| crystal | space group | system | functional | result |
|---|---|---|---|---|
| LaMnFeSi2 | I-4m2 | neutral Si-on-Mn antisite, 25-atom cell | HSE06 | density of states within about 0.4 eV of the Fermi level 0.295 states/eV per atom; spin polarisation near the Fermi level -25.92 %; net spin moment of the cell 28.22 μB; largest spin moment on one atom 3.832 μB |
| HfTiNi4 | F-43m | neutral titanium antisite on the nickel site, 24-atom supercell | r²SCAN | density of states within about 0.4 eV of the Fermi level 0.974 states/eV per atom |